DFT results

DyBiO4 (space group I41/a) was studied in HSE (remark: 4f levels left out), where its theoretical direct band gap equals 2.67 eV.

Within HSE, Cu2HgSiTe3S (space group Cm) is found to have a theoretical direct band gap of 0.91 eV.

C12H14BN (space group P1) was studied in HSE, where its theoretical direct band gap equals 2.18 eV.

Within HSE, BiNb$_3$SbTe$_5$ (space group Fmm2) is found to have a theoretical direct band gap of 1.21 eV.

Within HSE, CaBi2Ta2O9 (space group C2/m) is found to have a theoretical direct band gap of 4.13 eV.

Cd2Si3Se7S (space group P1) was studied in HSE, where its theoretical direct band gap equals 2.91 eV.

ZnAl$_4$P$_4$S (space group P3m1) was studied in HSE, where its theoretical direct band gap equals 2.10 eV, its density ρ equals 2.67 g/cm3 and its energy relative to the most stable decomposition products equals 12 meV per atom.

La9Ce3N13 (space group R3) was studied in HSE, where its theoretical direct band gap equals 1.87 eV.